First-principles data

Q: What does TPSS give for Ni$_3$Cu$_3$Sn$_2$ (Pmm2) (+1% biaxial strain in the (001) plane)?
A: The density of states within about 0.2 eV of the Fermi energy is 0.537 states/eV per atom.

Task: estimate the PBEsol result for Ti$_2$Nb$_2$VN$_5$ (I4mm) (-1% biaxial strain in the (100) plane).
Answer: density of states within about 0.2 eV of the Fermi energy 0.506 states/eV per atom and average in-plane stress (tensile positive) -5.457 GPa

Q: What does r²SCAN give for Fe4Co3Ni (Cmmm) (-1.5% uniaxial strain along [010])?
A: The density of states within about 0.2 eV of the Fermi energy is 0.744 states/eV per atom, the spin polarization ratio near the Fermi energy is -64.60 % and the maximum spin magnetic moment on a single atom is 3.050 μB.

Task: estimate the PBE result for a sheet of NbSe2 (-1.2% biaxial strain in its plane).
Answer: density of states within about 0.2 eV of the Fermi energy 0.879 states/eV per atom, E$_{strained}$ − E$_{unstrained}$ 3.762 meV/atom and mean normal membrane stress (tension positive) -1.495 N/m

Task: estimate the PBEsol result for Sr$_2$BiNbO$_6$ (P4/mmm).
Answer: density of states within about 0.2 eV of the Fermi energy 0.133 states/eV per atom

Task: estimate the rev-vdW-DF2 result for SiSbBr (P3m1).
Answer: density of states within about 0.2 eV of the Fermi energy 0.351 states/eV per atom and Fermi velocity averaged over the Fermi surface 4.512 10⁵ m/s

Q: What does PBE give for ordered Ta$_{0.5}$Nb$_{0.5}$VSi$_2$ (Pmmm) (at 4 GPa)?
A: The density of states within about 0.2 eV of the Fermi energy is 0.619 states/eV per atom.

Task: estimate the PBE result for MnSnNP (P3m1) (-0.5% uniaxial strain along [1-100]).
Answer: density of states within about 0.2 eV of the Fermi energy 0.497 states/eV per atom, Fermi velocity averaged over the Fermi surface 3.205 10⁵ m/s, spin polarization ratio near the Fermi energy -21.67 % and maximum spin magnetic moment on a single atom 2.457 μB

Task: estimate the optB88-vdW result for Hg$_2$PF (R3m) (at 1.5 GPa).
Answer: density of states within about 0.2 eV of the Fermi energy 0.209 states/eV per atom

Task: estimate the LDA result for AgSbBr4 (R-3m) (remark: doubtful).
Answer: density of states within about 0.2 eV of the Fermi energy 0.491 states/eV per atom

Q: What does vdW-DF-C09 give for TlHg$_3$ (Pm-3m) (on the lattice of MgHg3)?
A: The density of states within about 0.2 eV of the Fermi energy is 0.266 states/eV per atom.

Task: estimate the optB88-vdW result for RuSi2 (Fm-3m).
Answer: density of states within about 0.2 eV of the Fermi energy 0.793 states/eV per atom and Fermi velocity averaged over the Fermi surface 5.152 10⁵ m/s

Task: estimate the PW91 result for Sc₂AlBi₃ (P6̄m2).
Answer: density of states within about 0.2 eV of the Fermi energy 0.357 states/eV per atom

Q: What does r2SCAN+D3(BJ) give for BiAlPAs (P3m1)?
A: The density of states within about 0.2 eV of the Fermi energy is 0.102 states/eV per atom.

Q: What does LDA give for a sheet of SnReS2Se2?
A: The density of states within about 0.2 eV of the Fermi energy is 0.235 states/eV per atom.

Q: What does PBE+D3 give for Zn$_4$P$_2$S (P4/mmm) (on the lattice of Zn4As2S) (remark: doubtful)?
A: The density of states within about 0.2 eV of the Fermi energy is 0.310 states/eV per atom.